DFT results

When tungsten diselenide (0001) (P6₃/mmc) covered by gallium oxide (0001) (R3̄c) is calculated with r²SCAN+rVV10, the work of separation is 0.44 J/m², the shortest distance across is 2.86 Å and the interface dipole is 0.76 eV.

When yttrium disilicide (112̄0) (P6/mmm) covered by MgAg (111) (Pm3̄m) is calculated with r²SCAN+rVV10, the work of separation is 1.56 J/m², the shortest distance across is 2.48 Å and the contact potential is 0.11 eV.